[B3LYP-D4/C-PCM with 12 explicit outer waters] [Ce(C2H4NO2)(OH)(H2O)5]⁺ cation in water, dodecahedral, doublet, ligand bound by 1 amine N and 1 carboxyl O; ligand, in any protonation state: glycinate: no. of H-bonds donated to outer H₂O = 10, number of H-bonds accepted from outer-shell waters = 7